First-principles data

We ran ωB97X-D3(BJ) on the transition state of the gas-phase protolysis Ir(acac)(CO)2 + HBr → IrBr(CO)2 + Hacac (singlet path; Hacac: acetylacetone (enol), acac: acetylacetonate) and found that its H-O distance (forming bond) is 1.11 Å and its H-O Mayer bond order (forming bond) is 0.55.
We ran RPBE//rev-vdW-DF2 on the reaction Si3H8* → SiH3SiHSiH3* + H* on Ru/Si-terminated CsCl-type RuSi(110) precovered with 7.2 Cl per nm² (0.97 nm² cell) (remark: the surface itself rearranges; the layer rearranges into a higher form than its reference, and a lower one may exist; it may split as it lands; the barrier may be too high, as the path starts above the reactants' lowest state) and found that its activation barrier from the adsorbed reactant is 1.19 eV.
We ran r2SCAN meta-GGA on a pair of substitutional Ti and P atoms on the Mo sublattice of cubic Mo in Im-3m (cell with 108 lattice sites, actual separation 3.03 Å, nominal site separation 3.15 Å, 4 mutual host neighbours) and found that its shortest P-Mo distance is 2.69 Å and its displacement of P off the lattice site is 0.07 Å.
We ran optB86b-vdW on a 3-layer stack of α-In2Se3-type Ga2Se3 (fourfold side down) in AbBcA BcCaB CaAbC stacking (sites lettered from the bottom, anions in capitals) (remark: not checked against measurements; rough, as the gap is nearly or fully closed; a negative gap means that bands overlap) and found that its calculated band gap is -0.12 eV.